Calculated properties

Formula	Symmetry	Case	Theory	Remark	Result
Ag₅Al(101̄0) slab	P6̄2m, #189	8.6 Å thick film	r²SCAN-L	doubtful	D(E) averaged from about 0.2 eV below to about 0.2 eV above EF 0.387 states/eV per atom
SrPdSb	P6̄m2, #187	-	HISS+SOC	-	D(E) averaged from about 0.2 eV below to about 0.2 eV above EF 0.431 states/eV per atom; mean carrier speed at the Fermi energy 6.978 10⁵ m/s
PdNi₂Zn₃(110) slab	P4/mmm, #123	3.9 Å thick film	HSE06 hybrid DFT	doubtful	D(E) averaged from about 0.2 eV below to about 0.2 eV above EF 0.263 states/eV per atom
LaRhIn(101̄0) slab	P6̄2m, #189	19.6 Å thick film	DFT (PBEsol)	-	D(E) averaged from about 0.2 eV below to about 0.2 eV above EF 0.726 states/eV per atom